{"compound": "CZTSe(100) [I4̄] on lead titanate (100) [P4mm]", "method": "r²SCAN+rVV10 with HSE06 band edges", "valence band lineup (Cu₂ZnSnSe₄ measured from PbTiO₃) [eV]": 0.184, "conduction band lineup (Cu₂ZnSnSe₄ measured from PbTiO₃) [eV]": -1.91}
{"compound": "TaW₄", "space_group": "C2/m", "system": "(015) surface", "method": "r2SCAN meta-GGA", "surface energy [J/m^2]": 3.40}
{"compound": "interface between BaMg and hafnium silicate", "method": "r²SCAN with HSE06 band edges", "remark": "a learned potential made the glass; doubtful", "φBp [eV]": 5.16}
{"compound": "Ga₀.₁₂₅In₀.₈₇₅As/Ga₀.₁₈₇₅In₀.₈₁₂₅As heterojunction, strained to In₀.₆₂₅Al₀.₃₇₅As (001)", "method": "HSE06 with spin–orbit coupling", "conduction band lineup (Ga0.1875In0.8125As measured from Ga0.125In0.875As) [eV]": 0.0303, "valence band lineup (Ga0.125In0.875As measured from Ga0.1875In0.8125As) [eV]": 0.0194, "calculated band gap Eg of Ga0.125In0.875As [eV]": 0.362, "calculated band gap Eg of Ga0.1875In0.8125As [eV]": 0.412}